Computed values

crystal	case	functional	remark	result
bare Si0.5Ge0.5(100), with buckled dimers (p(2×2))	F atom (bonded to Ge of the surface) of reacted NF3 (split into FN (on Ge and Si), F (on Si) and F (on Ge)), coverage 0.82 per nm²	r²SCAN ΔSCF on r²SCAN+rVV10 geometries	one random arrangement of the alloy; other products may be lower	BE(F 1s) relative to E_vac of the surface prior to adsorption (single-line experimental calibration) 689.23 eV
pristine In0.5Ga0.5As (110) facet	F atom (bonded to Ga of the surface) of reacted XeF2 (split into Xe (with no bond to the surface), F (on Ga) and F (on As)), surface coverage 0.69 nm⁻²	r²SCAN ΔSCF on r²SCAN+rVV10 geometries	its lab check passed, but had no case like this; the alloy is an ordered stand-in; other products may be lower	BE(F 1s) relative to E_vac of the surface prior to adsorption (single-line experimental calibration) 688.05 eV
bare GaN(10-10)	F atom (bonded to B, and to Ga of the surface) of intact adsorbed BF3, coverage 1.01 per nm²	HSE06 ΔSCF on r²SCAN+rVV10 geometries	its lab check passed, but had no case like this; partly dissociated, with a bond stretched by over 18%	BE(F 1s) relative to E_vac of the surface prior to adsorption (single-line experimental calibration) 690.69 eV
Si(111)–SiO2 interface	added F atom (bonded to 1 Si at 1.61 Å; 1.8 Å into the amorphous SiO2 from the interface) at a Si dangling bond (backed by two O and one Si) with added F (charge 0; 1.6 Å into the amorphous SiO2 from the interface) in a stack	HSE06 ΔSCF	atoms' shifts narrowly missed their lab check; one small model of the interface	Si-VBM-referenced F 1s binding energy E_b with single-line calibration to experiment 685.84 eV
clean monoclinic ZrO2(-111) slab	F atom (bonded to W; F-W 1.83 Å; one of 2 alike) of intact adsorbed WF6, surface coverage 0.75 nm⁻²	HSE06 ΔSCF on r²SCAN+rVV10 geometries	its lab check passed, but had no case like this; at best metastable, as a reacted form is lower; less sure, as electrons probably drifted into a level that the hole pulls down	BE(F 1s) relative to E_vac of the surface prior to adsorption (single-line experimental calibration) 691.18 eV
fluorinated wurtzite ZnO(10-10), with 11.9 F per nm²	surface F atom (bonded to 2 Zn, and to In of the adsorbate; 0.1 Å below the adsorbate-free surface's top heavy atom) beside reacted InMe3 (split into C2H6In (on F and O) and CH3 (on Zn)), coverage 0.75 per nm²	PBEsol ΔSCF on r²SCAN+rVV10 geometries	its lab check passed, but had no case like this; the surface is metastable, as it has a lower form; other products may be lower	BE(F 1s) relative to E_vac of the surface prior to adsorption (single-line experimental calibration) 690.99 eV
non-crystalline HfO2 carrying 6.7 fluorine atoms per nm² of surface	surface F atom (bonded to Hf; 1.7 Å below the adsorbate-free surface's top heavy atom) beside intact adsorbed PH3, surface coverage 0.84 nm⁻²	r²SCAN ΔSCF on r²SCAN+rVV10 geometries	its lab check passed, but had no case like this; one small patch, and a learned potential made the glass; the surface is metastable, as it has a lower form; a bond of the surface opens	BE(F 1s) relative to E_vac of the surface prior to adsorption (single-line experimental calibration) 690.37 eV
Ge(100)-(2×1), with one SH and one H on each dimer, and every SH on the same side of the row	F atom (in F5W; bonded to W; F-W 1.89 Å) of the adsorbed product of the step S-H* + WF6 → S-WF5* + HF, coverage 0.78 per nm²	HSE06 ΔSCF on r²SCAN+rVV10 geometries	its lab check passed, but had no case like this; the product may have lower forms; less sure, as electrons probably drifted into a level that the hole pulls down	BE(F 1s) relative to E_vac of the surface prior to adsorption (single-line experimental calibration) 689.42 eV